Computed values

Task: estimate the r2SCAN result for the (0 0 1) face of tetragonal BaV2As2 [I4/mmm, #139] (same orientation, cut at a different position).
Answer: specific surface energy 1.09 J m⁻²